First-principles data

| Crystal | Space group | System | Method | Result |
|---|---|---|---|---|
| B2NP | P3m1 | (11-20) plane strained biaxially by +3% | GFN1-xTB (tight binding) | strain energy E_s 26.44 meV/atom; mean in-plane stress (negative in compression) 14.77 GPa |
| Te | P3121 | +1% uniaxial strain along [0001], other dimensions held | r2SCAN | strain energy E_s 0.677 meV/atom; longitudinal stress in uniaxial tension (+) or compression (−) 0.597 GPa |
| Sn5GeSi3C | Cm | (001) plane strained biaxially by -4.5% | PET-OMat-S (machine-learned potential) | strain energy E_s 35.11 meV/atom; mean in-plane stress (negative in compression) -5.046 GPa |
| YSc2InN4 | Pmm2 | (010) plane strained biaxially by +2% | r2SCAN | strain energy E_s 10.53 meV/atom; mean in-plane stress (negative in compression) 6.569 GPa |